{"formula": "WCl5* on rutile TiO2(110) chlorinated with 2.6 on-top and 2.6 bridging Cl per nm²", "case": "intact molecule, surface coverage 0.87 nm^-2", "xc": "r²SCAN+rVV10", "remark": "the gap nearly closes, so it's sensitive to the cell and method", "adsorbate net charge from Bader analysis [e]": -0.01, "vacuum energy level shift on adsorption [eV]": 0.17, "adsorbate spin magnetic moment from Hirshfeld partitioning (absolute value) [μB]": 0.94}